DFT results

When an intermediate of the gas-phase ligand exchange Zr(N(CH3)2)4 + AlCl3 → Zr(N(CH3)2)3Cl + Al(N(CH3)2)Cl2 (singlet, containing both reactant and product bonds, off the reaction pathway) is calculated with PBE0-D3(BJ)//ωB97X-D3(BJ) (remark: not checked against measurements), the enthalpy at 298 K relative to the separated reactants is -215.4 kJ/mol.
We ran PW6B95-D3(BJ)//ωB97X-D3(BJ) on the reactant complex of the gas-phase abstraction MoI4 + SiCl3 → MoI3 + SiCl3I (quartet) (remark: not checked against measurements) and found that its enthalpy at 298 K relative to the separated reactants is -76.3 kJ/mol.
We ran r2SCAN-D4//ωB97X-D3(BJ) on the reactant complex of the gas-phase abstraction Ru(CH2CHCHCH2)(PhEt) + NH2 → Ru(cyclo[C(CHCH3)CHCHCHCHCH])(CH2CHCHCH2) + NH3 (doublet; PhEt: ethylbenzene) (remark: not checked against measurements) and found that its enthalpy at 298 K relative to the separated reactants is -16.9 kJ/mol.
We ran PW6B95-D3(BJ)//ωB97X-D3(BJ) on an intermediate of the gas-phase oxidative addition IrCl3 + SiH2Cl2 → IrH(SiHCl2)Cl3 (triplet, with both the old and the new bonds) (remark: not checked against measurements; a run didn't converge; strong spin-orbit coupling is left out) and found that its enthalpy at 298 K relative to the separated reactants is -70.4 kJ/mol.
We ran r2SCAN-D4//ωB97X-D3(BJ) on the product complex of the gas-phase ligand exchange Ni(tmeda)Cl2 + AlI3 → Ni(tmeda)ClI + AlClI2 (triplet; tmeda: tetramethylethylenediamine) (remark: not checked against measurements) and found that its enthalpy at 298 K relative to the separated reactants is -160.5 kJ/mol.
We ran r2SCAN-D4//ωB97X-D3(BJ) on the reactant complex of the gas-phase ligand exchange NiCl2 + Si(CH3)3(N(CH3)2) → Ni(N(CH3)2)Cl + SiCl(CH3)3 (triplet) (remark: not checked against measurements) and found that its enthalpy at 298 K relative to the separated reactants is -132.2 kJ/mol.
When the product complex of the gas-phase ligand exchange Ti(N(CH3)2)2Cl2 + AlCl3 → Ti(N(CH3)2)Cl3 + Al(N(CH3)2)Cl2 (spin multiplicity 1) is calculated with ωB97M-V//ωB97X-D3(BJ) (remark: not checked against measurements), the enthalpy at 298 K relative to the separated reactants is -153.1 kJ/mol.
When the SiH₂I₂···GeH₂ reactant complex on the gas-phase insertion pathway to GeH₃SiHI₂ (spin multiplicity 1) is calculated with r2SCAN-D4//ωB97X-D3(BJ) (remark: not checked against measurements), the enthalpy at 298 K relative to the separated reactants is -57.6 kJ/mol.
When the product complex of the vapor-phase ligand redistribution Ta(CH₃)₃I₂ + Al(CH₃)₃ → Ta(CH₃)₄I + Al(CH₃)₂I (spin multiplicity 1) is calculated with r2SCAN-D4//ωB97X-D3(BJ) (remark: not checked against measurements), the enthalpy at 298 K relative to the separated reactants is -52.1 kJ/mol.
We ran ωB97M-V//ωB97X-D3(BJ) on the prereaction complex for the ligand exchange WH₂Br₃(g) + BH₃(g) → WH₃Br₂(g) + BH₂Br(g) (multiplicity = 2) (remark: not checked against measurements; strong spin-orbit coupling is left out) and found that its enthalpy at 298 K relative to the separated reactants is -113.1 kJ/mol.
We ran r2SCAN-D4//ωB97X-D3(BJ) on the reactant complex of the gas-phase silylation Co(tmeda)Cl2 + SiHCl3 → Co(SiCl3)(tmeda)Cl + HCl (quartet; tmeda: tetramethylethylenediamine) (remark: not checked against measurements) and found that its enthalpy at 298 K relative to the separated reactants is -18.5 kJ/mol.
When the reactant adduct in the vapor-phase protolysis step Ta(OH)₂I₃ + H₂O → Ta(OH)₃I₂ + HI (spin multiplicity 1) is calculated with ωB97M-V//ωB97X-D3(BJ) (remark: not checked against measurements), the enthalpy at 298 K relative to the separated reactants is -70.2 kJ/mol.